{"compound": "amorphous La51Si41Mg8 oxide", "method": "r²SCAN", "remark": "a learned potential made the glass", "formation energy E_f [eV per atom]": -3.375}
{"compound": "amorphous ZnO-In2O3-MgO (molar ratio 61.1:19.8:19.2)", "method": "r2SCAN+rVV10", "remark": "a learned potential made the glass", "Born effective charge averaged over In atoms [e]": 3.12, "Born effective charge averaged over Mg atoms [e]": 2.01, "Born effective charge averaged over O atoms [e]": -2.07, "Born effective charge averaged over Zn atoms [e]": 2.06}
{"compound": "amorphous SiO2-B2O3-ZnO (molar ratio 76.7:11.1:12.2)", "method": "r²SCAN", "remark": "a learned potential made the glass", "εs": 4.411}
{"compound": "amorphous Si0.71B0.21Ca0.08O1.32N0.33", "method": "r2SCAN+rVV10", "remark": "a learned potential made the glass", "harmonic lattice specific heat CV at 100 K [kJ/(kg K)]": 0.257, "harmonic lattice specific heat CV at 150 K [kJ/(kg K)]": 0.408, "harmonic lattice specific heat CV at 200 K [kJ/(kg K)]": 0.538, "harmonic lattice specific heat CV at 250 K [kJ/(kg K)]": 0.650, "harmonic lattice specific heat CV at 300 K [kJ/(kg K)]": 0.745, "harmonic lattice specific heat CV at 400 K [kJ/(kg K)]": 0.892}